Simulation summary

We ran r2SCAN shifted to the HSE06 gap on Zn2SiSe4 [I-42m] and found that its lowest photon energy with direct absorption coefficient α_dir ≥ 1 μm⁻¹ is 3.28 eV, its theoretical onset energy in excess of the band gap Eg is 0.16 eV, its lowest photon energy with direct absorption coefficient α_dir ≥ 10 μm⁻¹ is 3.91 eV, its coefficient of direct absorption for 589 nm light is 0.00 per μm and its ideal solar cell efficiency for a 0.5 μm thick absorber with direct absorption only is 2.2 %.
When Ce3CCl5 [C2/c] is calculated with r2SCAN+U shifted to the HSE06 gap, the lowest photon energy with direct absorption coefficient α_dir ≥ 1 μm⁻¹ is 3.31 eV, the theoretical onset energy in excess of the band gap Eg is 0.10 eV, the lowest photon energy with direct absorption coefficient α_dir ≥ 10 μm⁻¹ is 4.18 eV, the coefficient of direct absorption for 589 nm light is 0.00 per μm and the ideal solar cell efficiency for a 0.5 μm thick absorber with direct absorption only is 1.1 %.
When NaLiZnS₂ [P3m1, #156] is calculated with r2SCAN shifted to the HSE06 gap, the lowest photon energy with direct absorption coefficient α_dir ≥ 1 μm⁻¹ is 3.14 eV, the theoretical onset energy in excess of the band gap Eg is 0.08 eV, the lowest photon energy with direct absorption coefficient α_dir ≥ 10 μm⁻¹ is 4.43 eV, the coefficient of direct absorption for 589 nm light is 0.00 per μm and the ideal solar cell efficiency for a 0.5 μm thick absorber with direct absorption only is 3.0 %.
We ran r2SCAN shifted to the HSE06 gap on Er(ClO₄)₃·H₂O [P1̄, #2] (remark: 4f levels left out) and found that its lowest photon energy with direct absorption coefficient α_dir ≥ 1 μm⁻¹ is 7.71 eV, its theoretical onset energy in excess of the band gap Eg is 0.04 eV, its lowest photon energy with direct absorption coefficient α_dir ≥ 10 μm⁻¹ is 7.96 eV, its coefficient of direct absorption for 589 nm light is 0.00 per μm and its ideal solar cell efficiency for a 0.5 μm thick absorber with direct absorption only is 0.0 %.
We ran r2SCAN+U+rVV10 shifted to the HSE06 gap on NiTc₂O₈ [P3̄m1, #164] and found that its lowest photon energy with direct absorption coefficient α_dir ≥ 1 μm⁻¹ is 4.24 eV, its theoretical onset energy in excess of the band gap Eg is 0.06 eV, its lowest photon energy with direct absorption coefficient α_dir ≥ 10 μm⁻¹ is 4.38 eV, its coefficient of direct absorption for 589 nm light is 0.00 per μm and its ideal solar cell efficiency for a 0.5 μm thick absorber with direct absorption only is 0.0 %.
When LiCSO₃F₃ [P2₁/c, #14] is calculated with r2SCAN+rVV10 shifted to the HSE06 gap, the lowest photon energy with direct absorption coefficient α_dir ≥ 1 μm⁻¹ is 9.21 eV, the theoretical onset energy in excess of the band gap Eg is 0.54 eV, the lowest photon energy with direct absorption coefficient α_dir ≥ 10 μm⁻¹ is 9.65 eV, the coefficient of direct absorption for 589 nm light is 0.00 per μm and the ideal solar cell efficiency for a 0.5 μm thick absorber with direct absorption only is 0.0 %.
When ZnFeTi(PO₄)₃ [R3c, #161] is calculated with r2SCAN+U shifted to the HSE06 gap, the lowest photon energy with direct absorption coefficient α_dir ≥ 1 μm⁻¹ is 4.34 eV, the theoretical onset energy in excess of the band gap Eg is 0.19 eV, the lowest photon energy with direct absorption coefficient α_dir ≥ 10 μm⁻¹ is 4.42 eV, the coefficient of direct absorption for 589 nm light is 0.00 per μm and the ideal solar cell efficiency for a 0.5 μm thick absorber with direct absorption only is 0.0 %.
We ran r2SCAN shifted to the HSE06 gap on PtScF₇ [P2₁/c, #14] and found that its lowest photon energy with direct absorption coefficient α_dir ≥ 1 μm⁻¹ is 4.59 eV, its theoretical onset energy in excess of the band gap Eg is 0.18 eV, its lowest photon energy with direct absorption coefficient α_dir ≥ 10 μm⁻¹ is 4.91 eV, its coefficient of direct absorption for 589 nm light is 0.00 per μm and its ideal solar cell efficiency for a 0.5 μm thick absorber with direct absorption only is 0.0 %.
When Bi₂CoTiO₆ [P2₁/c, #14] is calculated with r2SCAN+U shifted to the HSE06 gap, the lowest photon energy with direct absorption coefficient α_dir ≥ 1 μm⁻¹ is 3.44 eV, the theoretical onset energy in excess of the band gap Eg is 0.28 eV, the lowest photon energy with direct absorption coefficient α_dir ≥ 10 μm⁻¹ is 3.70 eV, the coefficient of direct absorption for 589 nm light is 0.00 per μm and the ideal solar cell efficiency for a 0.5 μm thick absorber with direct absorption only is 1.6 %.
We ran r2SCAN shifted to the HSE06 gap on Na₁₄Al₄O₁₃ [P2₁/c, #14] and found that its lowest photon energy with direct absorption coefficient α_dir ≥ 1 μm⁻¹ is 4.45 eV, its theoretical onset energy in excess of the band gap Eg is 0.31 eV, its lowest photon energy with direct absorption coefficient α_dir ≥ 10 μm⁻¹ is 5.22 eV, its coefficient of direct absorption for 589 nm light is 0.00 per μm and its ideal solar cell efficiency for a 0.5 μm thick absorber with direct absorption only is 0.0 %.
We ran r2SCAN shifted to the HSE06 gap on Ba3B10O17Br2 [C2/c] and found that its lowest photon energy with direct absorption coefficient α_dir ≥ 1 μm⁻¹ is 6.02 eV, its theoretical onset energy in excess of the band gap Eg is 0.17 eV, its lowest photon energy with direct absorption coefficient α_dir ≥ 10 μm⁻¹ is 6.75 eV, its coefficient of direct absorption for 589 nm light is 0.00 per μm and its ideal solar cell efficiency for a 0.5 μm thick absorber with direct absorption only is 0.0 %.
When Cs₃SrCd₂Br₉ [P3̄m1, #164] is calculated with r2SCAN+rVV10 shifted to the HSE06 gap, the lowest photon energy with direct absorption coefficient α_dir ≥ 1 μm⁻¹ is 3.70 eV, the theoretical onset energy in excess of the band gap Eg is 0.32 eV, the lowest photon energy with direct absorption coefficient α_dir ≥ 10 μm⁻¹ is 4.80 eV, the coefficient of direct absorption for 589 nm light is 0.00 per μm and the ideal solar cell efficiency for a 0.5 μm thick absorber with direct absorption only is 0.7 %.